1. SnZnSSe in No. 156: DFT (PBE) (remark: doubtful) hole mass (harmonic mean over directions) 0.596 m_e
2. beta-P4S5: PBEsol+D3(BJ) (remark: doubtful) hole mass (harmonic mean over directions) 1.958 m_e
3. InGaSeTe, sheet: AM05 hole mass (harmonic mean over directions) 0.211 m_e
4. ordered Sn0.2Ge0.8Te in No. 8, (001) in-plane biaxial strain of +1.2%: DFT (r2SCAN) hole mass (harmonic mean over directions) 0.180 m_e, energy relative to the unstrained cell 2.058 meV/atom, mean in-plane stress, positive in tension 0.958 GPa
5. WO3 in Cmcm, -3% uniaxial strain along [100]: DFT (PBE) (remark: doubtful) hole mass (harmonic mean over directions) 1.657 m_e
6. rock-salt CsI, (001)-plane biaxial strain: +3%, cell clamped out of plane: DFT (PBEsol) hole mass (harmonic mean over directions) 1.253 m_e, energy relative to the unstrained cell 7.133 meV/atom, mean in-plane stress, positive in tension 0.646 GPa
7. ordered In0.5Ga0.5P in No. 115, in the InAlP2 lattice: WC hole mass (harmonic mean over directions) 0.158 m_e
8. ordered GaP0.4As0.6 in No. 119, uniaxially strained by +1% along [100]: DFT (PBE) hole mass (harmonic mean over directions) 0.107 m_e, energy relative to the unstrained cell 0.719 meV/atom, uniaxial stress, positive in tension 1.116 GPa
9. AlF3 in No. 221, (001) in-plane biaxial strain of -2%: DFT (r2SCAN) (remark: doubtful) hole mass (harmonic mean over directions) 2.474 m_e
10. ordered Ge2.5Si0.5N4 in No. 216, uniaxially strained by +1.5% along [001]: DFT-LDA (remark: doubtful) hole mass (harmonic mean over directions) 0.712 m_e
11. Hf2N2O in No. 15, (001) in-plane biaxial strain of -3%: rSCAN (remark: doubtful) hole mass (harmonic mean over directions) 0.733 m_e
12. NaLaTi2O6 in No. 123: DFT (PBEsol) (remark: doubtful) hole mass (harmonic mean over directions) 1.216 m_e
13. CdHgZnSe3 in No. 44: revPBE (remark: doubtful: the gap is so narrow that the bands may be inverted) hole mass (harmonic mean over directions) 0.067 m_e
14. PbSi4C7 in No. 174, uniaxially strained by -0.75% along [1-100]: PBE+D3(BJ) (remark: doubtful: the gap is so narrow that the bands may be inverted) hole mass (harmonic mean over directions) 0.107 m_e
15. Zn4Te2SSe in Amm2, at 4 GPa: PBE+D4+SOC hole mass (harmonic mean over directions) 0.203 m_e
16. ordered WS1.75Te0.25 in No. 156: DFT-LDA (remark: doubtful: the gap is so narrow that the bands may be inverted) hole mass (harmonic mean over directions) 0.929 m_e
17. ordered Zn2Sn0.5Si0.5O4 in No. 82, in the Zn4GeSiO8 lattice: DFT (PBE) (remark: doubtful) hole mass (harmonic mean over directions) 4.569 m_e
18. ordered LiTa0.5Nb0.5O3 in No. 38: DFT (PBE) hole mass (harmonic mean over directions) 3.284 m_e
19. Mg3Cd3SeTe5 in No. 156, applied [11-20]–[1-100] shear of +3%: PBEsol+D3(BJ) hole mass (harmonic mean over directions) 0.281 m_e
20. ordered CaMg0.5Zn1.5O3 in No. 146, (0001) in-plane biaxial strain of -3%: PBE+D3(BJ) hole mass (harmonic mean over directions) 1.862 m_e
21. Hf3N4 in I-43d: DFT (r2SCAN) hole mass (harmonic mean over directions) 1.276 m_e
22. Ruddlesden-Popper Sr2TiO4, (110) in-plane biaxial strain of +2%: LAK (remark: doubtful) hole mass (harmonic mean over directions) 1.590 m_e
23. Be2YN2Cl in No. 187: PW91 (remark: doubtful) hole mass (harmonic mean over directions) 1.218 m_e
24. Ga2TiO5 in No. 15, uniaxially strained by +1.6% along [010]: optB88-vdW hole mass (harmonic mean over directions) 1.066 m_e, energy relative to the unstrained cell 1.758 meV/atom, uniaxial stress, positive in tension 3.343 GPa
25. CaCO3 in No. 62, (001) in-plane biaxial strain of -1.6%: DFT-LDA hole mass (harmonic mean over directions) 2.542 m_e
26. ZrGeO4 in No. 166: DFT-LDA (remark: doubtful) hole mass (harmonic mean over directions) 2.362 m_e
27. 8H-ZnS, at a pressure of 8 GPa: DFT-LDA hole mass (harmonic mean over directions) 0.410 m_e; vs experiment: ZnS (phase not stated) at ambient pressure: hole mass 0.59 m_e
28. wurtzite GaP in P63mc, +0.8% uniaxial strain along [11-20]: r²SCAN+D4 hole mass (harmonic mean over directions) 0.283 m_e, energy relative to the unstrained cell 0.540 meV/atom, uniaxial stress, positive in tension 1.179 GPa; vs experiment: unstrained GaP (sphalerite, F-43m): hole mass 0.67 m_e
29. GaBP2 in P3m1: DFT (PBEsol) (remark: doubtful: the gap is so narrow that the bands may be inverted) hole mass (harmonic mean over directions) 0.321 m_e
30. pyrargyrite (Ag3SbS3), (0001) in-plane biaxial strain of +2.4%: DFT-LDA hole mass (harmonic mean over directions) 0.402 m_e, energy relative to the unstrained cell 1.025 meV/atom, mean in-plane stress, positive in tension 0.261 GPa
31. ordered Mg0.5Zn0.5SnO3 in No. 146: DFT-LDA hole mass (harmonic mean over directions) 1.935 m_e, shear modulus (Hill average) 69.64 GPa, Young's modulus (Hill average) 184.0 GPa, elastic constant C11 312.8 GPa, elastic constant C12 149.5 GPa
32. ScAlSi2O7 in No. 5, (100)-plane biaxial strain: +1.5%, cell clamped out of plane: DFT (PBE) (remark: doubtful) hole mass (harmonic mean over directions) 2.598 m_e, energy relative to the unstrained cell 4.754 meV/atom